Simulation summary

hcp metallic lithium in P63/mmc, neutral interstitial H, 48-atom supercell by PBE → max. displacement of host atoms 0.117 angstrom
molybdenum mononitride in P63/mmc, neutral interstitial B, 32-atom supercell by PBEsol → max. displacement of host atoms 0.983 angstrom
wurtzite CdS in P63mc, neutral Cd interstitial, 36-atom cell by PBEsol → max. displacement of host atoms 0.153 angstrom
In2YAlN4 in P3m1, neutral N vacancy (next to 1 Al), under +1.5% of biaxial strain in the (0001) plane (on the ordered crystal's own axes), 32-atom cell by PBE → max. displacement of host atoms 0.102 angstrom
Mo4S6SeTe in P3m1, neutral native Se interstitial, 36-atom supercell by PBE+D3(BJ) → max. displacement of host atoms 1.487 angstrom
GeSi4 in C2/m, neutral native Ge interstitial, 30-atom supercell by PBE → max. displacement of host atoms 0.170 angstrom
CuAu-ordered InGaP2, neutral native In interstitial, 32-atom supercell by PBEsol → max. displacement of host atoms 2.353 angstrom
Ba2TiSnO6 in Amm2, neutral O monovacancy (next to 1 Ti), 30-atom supercell by PBEsol → max. displacement of host atoms 0.322 angstrom
GaTeCl in Pnnm, neutral Te interstitial, 24-atom cell by PBE+D3(BJ) → max. displacement of host atoms 2.038 angstrom
Ga6As5Sb in P1, neutral interstitial Cu, 24-atom supercell by PBEsol → max. displacement of host atoms 0.159 angstrom
Sc2GaAlO6 in Cm, neutral interstitial H, 30-atom supercell by r2SCAN → max. displacement of host atoms 0.212 angstrom
rock-salt ZrC in Fm-3m, neutral O interstitial, 32-atom cell by PBEsol → max. displacement of host atoms 0.144 angstrom
Ca2Pt3O8 in R-3m, neutral O monovacancy (4-fold site), 26-atom supercell by LDA → max. displacement of host atoms 0.120 angstrom
aluminium arsenide in I-4m2, neutral native Al interstitial, biaxially strained by -1% in the (001) plane, cell of 32 atoms by PBEsol → max. displacement of host atoms 0.203 angstrom
Si3C in P-4m2, neutral Si monovacancy (next to 2 C), 32-atom supercell by r2SCAN → max. displacement of host atoms 0.498 angstrom
GaAlO3 in Cc, neutral Ga interstitial, 30-atom cell by r2SCAN → max. displacement of host atoms 0.165 angstrom